DFT results

We ran LDA on wurtzite AlN co-doped with Mg (12.5% of cation sites) and Hf (12.5% of cation sites) (zero external stress, single Al₃₆Mg₆Hf₆N₄₈ SQS cell, lowest-lying free (unconstrained) switching path found, 48-f.u. cell) (remark: not checked against measurements) and found that its transition-state energy for polarization switching, relative to the initial polar state is 65.8 meV per formula unit. When wurtzite AlN:O with 6.25% anion-site substitution and 2.08% of cation sites vacant for charge compensation (stress-free conditions, Al₄₇N₄₅O₃ computational cell, 48 formula units reversing polarization by the lowest-barrier unconstrained path located) is calculated with LDA (remark: not checked against measurements), the transition-state energy for polarization switching, relative to the initial polar state is 84.0 meV per formula unit. We ran LDA on the polar Pca2₁ phase of ZrO₂ with 6.25 cat.% Ga and 6.25 cat.% Nb (zero stress, single Zr₂₈Ga₂Nb₂O₆₄ SQS, homogeneous polarization switching via Pbcm, O ions crossing the cation planes) (remark: not checked against measurements) and found that its transition-state energy for polarization switching, relative to the initial polar state is 119.5 meV per formula unit, its energy offset of the reversed-polarization state from the starting state, without dopant migration is 3.6 meV per formula unit and its switched charge density along c divided by two (Ps) is 70.8 μC cm⁻². We ran LDA on wurtzite Al₀.₇₅Sc₀.₂₅N in which Zn replaces 6.25% of the cations and 2.08% of the N sites are left vacant for charge compensation (zero external stress, single Al₃₃Sc₁₂Zn₃N₄₇ SQS cell, lowest-lying free (unconstrained) switching path found, 48-f.u. cell) (remark: not checked against measurements) and found that its transition-state energy for polarization switching, relative to the initial polar state is 67.6 meV per formula unit. We ran r2SCAN on ZrO₂:Ca (Pca2₁, 3.12% cation-site substitution, 1.56% of O sites vacant for charge balance) (Zr₃₁CaO₆₃ SQS (one configuration), (111) film strained biaxially by -1%, collective polarization reversal, anions crossing the cation planes, Pbcm-mediated) (remark: not checked against measurements) and found that its transition-state energy for polarization switching, relative to the initial polar state is 138.6 meV per formula unit, its energy offset of the reversed-polarization state from the starting state, without dopant migration is 0.3 meV per formula unit and its switched charge density along c divided by two (Ps) is 65.5 μC cm⁻². We ran r2SCAN on wurtzite-type Al₀.₇₅Sc₀.₂₅N with lanthanum substituted on 8.33% of the cation sites ((0001) epitaxial film, biaxial strain of -1%, alloy modelled by one Al₃₂Sc₁₂La₄N₄₈ SQS, spatially uniform P reversal passing through hexagonal BN-like layers) (remark: not checked against measurements) and found that its transition-state energy for polarization switching, relative to the initial polar state is 410.3 meV per formula unit, its energy offset of the reversed-polarization state from the starting state, without dopant migration is 21.0 meV per formula unit and its switched charge density along c divided by two (Ps) is 116.2 μC cm⁻². We ran r2SCAN on ZrO₂ (Pca2₁) doped with Te at 12.5% of the cation sublattice (zero stress, single Zr₂₈Te₄O₆₄ SQS, homogeneous polarization switching via Pbcm, O ions crossing the cation planes) (remark: not checked against measurements) and found that its transition-state energy for polarization switching, relative to the initial polar state is 160.6 meV per formula unit, its energy offset of the reversed-polarization state from the starting state, without dopant migration is -1.4 meV per formula unit and its switched charge density along c divided by two (Ps) is 75.2 μC cm⁻². We ran LDA on wurtzite-type AlN with lanthanum substituted on 25% of the cation sites (zero external stress, single Al₃₆La₁₂N₄₈ SQS cell, concerted ferroelectric switching via layered hexagonal geometry) (remark: not checked against measurements) and found that its transition-state energy for polarization switching, relative to the initial polar state is 272.8 meV per formula unit, its energy offset of the reversed-polarization state from the starting state, without dopant migration is 17.3 meV per formula unit and its switched charge density along c divided by two (Ps) is 116.7 μC cm⁻². We ran r2SCAN on wurtzite-type AlN with gadolinium substituted on 16.7% of the cation sites ((0001) film, +2% biaxial strain, one Al₄₀Gd₈N₄₈ SQS, lowest-barrier unconstrained switching path found, 48 f.u.) (remark: not checked against measurements) and found that its transition-state energy for polarization switching, relative to the initial polar state is 57.0 meV per formula unit. When polar orthorhombic (Pca21) ZrO2 with Lu on 3.12% of the cation sites and Nb on 3.12% of the cation sites (stress-free, one quasi-random Zr30LuNbO64 cell, uniform polarization reversal with the polar and spacer layers swapping roles) is calculated with HSE06 on r2SCAN+rVV10 geometries (remark: not checked against measurements; the band's highest image may be no saddle; may be too low, as this method's own top may lie elsewhere; another path to the same state is lower), the transition-state energy for polarization switching, relative to the initial polar state is 36.6 meV per formula unit. We ran r2SCAN+rVV10 on wurtzite AlN with Y on 16.7% of the cation sites ((0001) film at +3% biaxial strain, one quasi-random Al40Y8N48 cell, uniform polarization reversal through the layered hexagonal structure) (remark: not checked against measurements) and found that its transition-state energy for polarization switching, relative to the initial polar state is 222.3 meV per formula unit and its energy offset of the reversed-polarization state from the starting state, without dopant migration is 2.2 meV per formula unit. When polar orthorhombic ZrO₂ doped with 6.25% Sc (cation-site basis) with both compensating (1.56%) and uncompensated (1.56%) vacancies on the O sites (zero stress, single Zr₃₀Sc₂O₆₂ SQS, homogeneous polarization switching via Pbcm, O ions crossing the cation planes) is calculated with LDA (remark: not checked against measurements), the transition-state energy for polarization switching, relative to the initial polar state is 126.9 meV per formula unit, the energy offset of the reversed-polarization state from the starting state, without dopant migration is 10.5 meV per formula unit and the switched charge density along c divided by two (Ps) is 66.2 μC cm⁻². We ran r2SCAN on wurtzite-type AlN with lutetium substituted on 33.3% of the cation sites ((0001) film, 0% biaxial strain, one Al₃₂Lu₁₆N₄₈ SQS, lowest-barrier unconstrained switching path found, 48 f.u.) (remark: not checked against measurements) and found that its transition-state energy for polarization switching, relative to the initial polar state is 44.8 meV per formula unit. When charge-compensated La/Gd co-doped polar orthorhombic HfO₂ (Pca2_1) with La on 6.25% and Gd on 6.25% of cation sites and vacancies on 3.12% of O sites (zero external stress, single Hf₂₈La₂Gd₂O₆₂ SQS cell, lowest-lying free (unconstrained) switching path found, 32-f.u. cell) is calculated with LDA (remark: not checked against measurements), the transition-state energy for polarization switching, relative to the initial polar state is 10.1 meV per formula unit. When Hf₀.₅Zr₀.₅O₂ (Pca2₁) doped with Ce at 18.8% of the cation sublattice (zero stress, single Hf₁₃Zr₁₃Ce₆O₆₄ SQS, homogeneous polarization switching via Pbcm, O ions crossing the cation planes) is calculated with HSE06 on r2SCAN+rVV10 geometries (remark: not checked against measurements), the transition-state energy for polarization switching, relative to the initial polar state is 164.6 meV per formula unit. When polar orthorhombic Hf₀.₅Zr₀.₅O₂ doped with 6.25% Sc (cation-site basis) with both compensating (1.56%) and uncompensated (3.12%) vacancies on the O sites (unstressed, one Hf₁₅Zr₁₅Sc₂O₆₁ SQS, uniform polarization inversion, polar → tetragonal → reversed polar) is calculated with HSE06 on r2SCAN+rVV10 geometries (remark: not checked against measurements), the transition-state energy for polarization switching, relative to the initial polar state is 44.0 meV per formula unit. When ZrO₂:Sr (Pca2₁, 3.12% cation-site substitution, 1.56% of O sites vacant for charge balance) ((111) layer under equibiaxial strain of 0%, one Zr₃₁SrO₆₃ special quasi-random cell, domain-wall-free polarization reversal through the tetragonal phase) is calculated with LDA (remark: not checked against measurements), the transition-state energy for polarization switching, relative to the initial polar state is 35.0 meV per formula unit, the energy offset of the reversed-polarization state from the starting state, without dopant migration is 24.0 meV per formula unit and the switched charge density along c divided by two (Ps) is 50.6 μC cm⁻². When Hf₀.₅Zr₀.₅O₂, polar orthorhombic Pca21 structure, O sublattice 1.56% vacant with no charge compensation (zero stress, single Hf₁₆Zr₁₆O₆₃ SQS cell, homogeneous polarization switching with polar and spacer layers interchanged) is calculated with r2SCAN+rVV10 (remark: not checked against measurements), the transition-state energy for polarization switching, relative to the initial polar state is 61.1 meV per formula unit, the energy offset of the reversed-polarization state from the starting state, without dopant migration is 8.2 meV per formula unit and the switched charge density along c divided by two (Ps) is 54.3 μC cm⁻². We ran r2SCAN+rVV10 on wurtzite Al0.75Sc0.25N with Y on 16.7% of the cation sites ((0001) film at -1% biaxial strain, one quasi-random Al28Sc12Y8N48 cell, uniform polarization reversal through the layered hexagonal structure) (remark: not checked against measurements) and found that its transition-state energy for polarization switching, relative to the initial polar state is 295.3 meV per formula unit and its energy offset of the reversed-polarization state from the starting state, without dopant migration is -2.7 meV per formula unit. When wurtzite AlN co-doped with Zn (16.7% of cation sites) and Ti (16.7% of cation sites) (zero external stress, single Al₃₂Zn₈Ti₈N₄₈ SQS cell, concerted ferroelectric switching via layered hexagonal geometry) is calculated with LDA (remark: not checked against measurements), the transition-state energy for polarization switching, relative to the initial polar state is 119.3 meV per formula unit, the energy offset of the reversed-polarization state from the starting state, without dopant migration is -2.5 meV per formula unit and the switched charge density along c divided by two (Ps) is 129.8 μC cm⁻². When polar orthorhombic (Pca21) ZrO2 with Ga on 6.25% of the cation sites and Ta on 6.25% of the cation sites (stress-free, one quasi-random Zr28Ga2Ta2O64 cell, uniform polarization reversal through the tetragonal structure) is calculated with r2SCAN (remark: not checked against measurements), the transition-state energy for polarization switching, relative to the initial polar state is 21.7 meV per formula unit, the energy offset of the reversed-polarization state from the starting state, without dopant migration is 2.6 meV per formula unit and the switched charge density along c divided by two (Ps) is 45.7 μC cm⁻². We ran LDA on Hf₀.₅Zr₀.₅O₂:Mn (Pca2₁, 3.12% cation-site substitution, 1.56% of O sites vacant for charge balance) (unstressed, one Zr₁₆Hf₁₅MnO₆₃ SQS, uniform polarization inversion, polar → tetragonal → reversed polar) (remark: not checked against measurements) and found that its transition-state energy for polarization switching, relative to the initial polar state is 44.8 meV per formula unit, its energy offset of the reversed-polarization state from the starting state, without dopant migration is 10.8 meV per formula unit and its switched charge density along c divided by two (Ps) is 52.4 μC cm⁻². We ran r2SCAN on the polar Pca2₁ phase of HfO₂ with 3.12 cat.% La and 3.12 cat.% Nb (zero stress, single Hf₃₀LaNbO₆₄ SQS, homogeneous polarization switching via Pbcm, O ions crossing the cation planes) (remark: not checked against measurements) and found that its transition-state energy for polarization switching, relative to the initial polar state is 171.5 meV per formula unit, its energy offset of the reversed-polarization state from the starting state, without dopant migration is 0.9 meV per formula unit and its switched charge density along c divided by two (Ps) is 69.5 μC cm⁻². We ran HSE06 on r2SCAN+rVV10 geometries on Ge-doped wurtzite Al₀.₇₅Sc₀.₂₅N with Ge on 18.8% of cation sites and charge-compensating vacancies on 6.25% of cation sites (zero external stress, single Al₂₄Sc₁₂Ge₉N₄₈ SQS cell, concerted ferroelectric switching via layered hexagonal geometry) (remark: not checked against measurements) and found that its transition-state energy for polarization switching, relative to the initial polar state is 161.6 meV per formula unit.